crystal; space group; theory; remark; result
CeSn; I4_1/amd; MACE-MPA-0 (machine-learned potential); -; "C11 86.04 GPa; C12 93.92 GPa; C13 8.26 GPa; C33 76.25 GPa; C44 -37.86 GPa"
Ta4Hf5; P-3m1; DFT (LDA); doubtful: it includes the strain energy of another functional's geometry; formation energy from the elements 0.15 eV per atom